Calculated properties

Task: estimate the r²SCAN result for BaSr3Ag8As8 [I4/mmm] (remark: doubtful: it includes the strain energy of another functional's geometry).
Answer: energy of mixing from BaAg2As2 and SrAg2As2 in the I4/mmm structure 3.665 meV/atom